| Compound | Functional | Remark | Result |
|---|---|---|---|
| PdAs2 (100) [Pa-3]/SnF4 (001) [I4/mmm] | r²SCAN+rVV10 | this method failed a lab check: work of separation | interfacial work of separation 0.38 J/m² |
| AlB2 (10-12) [P6/mmm]/GaSb (110) [F-43m] | r²SCAN+rVV10 | this method failed a lab check: work of separation | interfacial work of separation 1.07 J/m² |
| Pnma Cr3C(001) on Cmcm CaAg(010) | r²SCAN+rVV10 | - | interfacial work of separation 2.25 J/m²; shortest interatomic distance across the interface 2.45 Å; Φ(Cr3C) − Φ(CaAg) 1.88 eV |
| CoAl (110)/VN (001) (rock salt structure) | r²SCAN+rVV10 | - | interfacial work of separation 2.02 J/m²; work of adhesion (limited to the metal's work of cohesion) 2.02 J/m²; Young–Dupré contact angle 104 degrees; interfacial spacing d 1.55 Å |
| P-6m2 WC(11-20) on P4/mbm KAlF4(001) | r²SCAN+rVV10 | this method failed a lab check: work of separation | interfacial work of separation 0.36 J/m² |
| Nb (110) [Im-3m]/CuInSe2 (101) [I-42d] | r²SCAN+rVV10 | this method failed a lab check: work of separation | interfacial work of separation 2.72 J/m² |
| Sn (110) [I4_1/amd]/HfS2 (0001) [P-3m1] | r²SCAN+rVV10 | this method failed a lab check: work of separation | interfacial work of separation 0.34 J/m² |
| MgO (100) [Fm-3m]/Li3NbO4 (100) [I-43m] | r²SCAN+rVV10 | - | interfacial work of separation 2.04 J/m²; shortest interatomic distance across the interface 2.01 Å; interface dipole barrier -0.31 eV |